Simulation summary

[HSE06 hybrid DFT] H2InPO5 (P-1), (001) surface, 13.0 Å film: valence band maximum below the vacuum level = 8.37 eV
[r2SCAN meta-GGA] RbTlS (C2/m), (110) surface, 12.6 Å film: valence band maximum below the vacuum level = 3.80 eV